DFT results

CaLa₂O₄ (Fd3̄m, No. 227); HSE06; density 4.879 g/cm³; mean distance to the closest neighbouring atom 2.391 Å; lattice parameter along the a axis 10.13 Å; average Ca-site bond length (4 nearest neighbors) 2.375 Å
InAlSe2 (R-3m); r2SCAN; density 5.282 g/cm³; mean distance to the closest neighbouring atom 2.755 Å; lattice parameter along the a axis 3.750 Å; average Se-site bond length (3 nearest neighbors) 2.580 Å
Ge₂Sn₄Se₅Te (P3m1, No. 156); r2SCAN; density 5.808 g/cm³; mean distance to the closest neighbouring atom 2.817 Å; lattice parameter along the a axis 4.170 Å; unit cell dimension c 21.69 Å; average Ge-site bond length (6 nearest neighbors) 2.946 Å
MnCu2 (Pnma); PBEsol; density 8.557 g/cm³; mean distance to the closest neighbouring atom 2.489 Å; lattice parameter along the a axis 5.132 Å; cell parameter along the b axis 3.556 Å; unit cell dimension c 7.742 Å; average Cu-site bond length (12 nearest neighbors) 2.557 Å